First-principles data

At the r2SCAN level, a (100) film of WPt2Ni (~10 Å thick ({110} of the parent tetragonal lattice), outermost Ni replaced by Pd) shows a DOS near EF (about ±0.2 eV) of 0.667 states/eV per atom.
At the r2SCAN level, BaTaNO2 (Imma, orthorhombic) shows a V/N of 14 Å3/atom.
According to mBEEF, a neutral zinc-on-tellurium antisite (Zn_Te) in Cd3ZnS3Te (P3m1, trigonal) (supercell size: 32 atoms, reference: pure elements) (remark: doubtful: it includes the strain energy of another functional's geometry) has an E_f of 2.4 eV.
At the HSE06 level, MgZrCo (Cmcm, orthorhombic) (remark: doubtful: it includes the strain energy of another functional's geometry) shows a formation energy of 0.0 eV/atom.
According to HSE06, a neutral copper-on-palladium antisite (Cu_Pd) (13-fold site) in Pd6Cu2Ge (P-62m, hexagonal) (supercell size: 27 atoms, reference: pure elements) (remark: doubtful: it includes the strain energy of another functional's geometry) has an E_f of 0.2 eV.
At the PBEsol level, a neutral missing oxygen atom (v_O) (5-fold site) in NaBa2Ta3O9 (P-3m1, trigonal) (supercell size: 30 atoms, reference: pure elements) shows an E_f of 6.7 eV.
According to PBEsol, Ge3Si3N8 (Cc, monoclinic) has a Debye temperature ΘD from the average sound velocity of 736.0 K.
At the PET-OMat-S (machine-learned potential) level, palladium-site copper (Cu_Pd) (next to 8 Ag and 4 Pd) in Pd4Ag5 (C2/m, monoclinic) (1-in-16 replacement) shows an energy of substitution of 0.1 eV.
At the MS-B86bl level, a neutral Au vacancy (site 1 of 2) in Au3Ag12In (P4/mmm) (32-atom cell) shows a DOS near EF (about ±0.4 eV) of 0.286 states/eV per atom.
At the PBEsol level, FePt3 (I4/mmm, tetragonal) shows a DOS near EF (about ±0.4 eV) of 1.075 states/eV per atom, a spin polarization ratio near the Fermi energy of -15.00 % and a largest atomic spin magnetic moment of 3.078 μB. In experiments on FePt3 (Pm-3m), the ordered moment is 3.3 μB (for Fe).
At the HSE06 level, tin-site gallium (Ga_Sn) in Nb6IrSn (Pm-3, cubic) (1-in-4 replacement) (remark: doubtful: it includes the strain energy of another functional's geometry) shows an energy of substitution of -0.6 eV.
According to PBEsol, MnAu6Cd2 (C2/m, monoclinic) (remark: not the ground state) has a DOS near EF (about ±0.4 eV) of 0.295 states/eV per atom, a spin polarization ratio near the Fermi energy of -4.41 % and a largest atomic spin magnetic moment of 4.043 μB.
At the HSE06 level, the (100) Pd2AsTe surface (P21/c, monoclinic) (8.1 Å thick film) shows a calculated band gap of 0.0 eV.
At the BEEF-vdW level, palladium-site gold (Au_Pd) in PdSn4 (C2/m, monoclinic) (1-in-6 replacement) shows a DOS near EF (about ±0.4 eV) of 0.448 states/eV per atom.
At the PBEsol+DMFT level, L21 MnPd2In shows a maximum long-time d-shell magnetic moment in the paramagnetic phase of 4.024 μB and an instantaneous d-shell moment (maximum over sites) of 4.101 μB.
At the r2SCAN level, a neutral missing silicon atom (v_Si) (9-fold site) in HfRh6Si4 (P-6m2, hexagonal) (cell size N_atoms = 33) shows a DOS near EF (about ±0.4 eV) of 0.431 states/eV per atom.